compound & space group & system & method & result \\
\hline
O$_4$SiZr & I4$_1$/amd, No. 141 & complex of zirconium-site lanthanum and the oxygen vacancy, -2 charge state, S = 1/2, symmetry close to Cs & r²SCAN on HSE06 geometries & total spin population on the La atoms 0.12 electrons; total spin population on the O atoms 0.22 electrons; total spin population on the Si atoms 0.12 electrons; total spin population on the Zr atoms 0.55 electrons \\
hexagonal La$_2$O$_3$ & - & complex of oxygen-site nitrogen and lanthanum-site yttrium, 0 charge state, spin-1/2, at the O site with 6 La neighbors at an average distance of 2.73 Å, near-Cs symmetry & PBEsol on HSE06 geometries & total spin population on the La atoms 0.05 electrons; total spin population on the N atoms 0.84 electrons; total spin population on the O atoms 0.12 electrons; total spin population on the Y atoms 0.00 electrons \\